DFT results

With r²SCAN shifted to the HSE06 gap, we obtain for Hf2Mg2SrO7 (#139) an ordinary index no at 589 nm (E ⊥ c) of 1.92 and a refractive index at 589 nm for light polarized along c of 1.91.
Calculations on CrF3 (#127) with r²SCAN+U shifted to the HSE06 gap yield an ordinary index no at 589 nm (E ⊥ c) of 1.55 and a refractive index at 589 nm for light polarized along c of 1.54. Experiment gives CrF3 (R-3c) a refractive index of 1.568 (at 589 nm, in the basal plane) and a refractive index of 1.582 (at 589 nm, along c).